PBEsol predicts that RuRhCoAl3 in Amm2 has a formation energy from the elements of -0.80 eV/atom.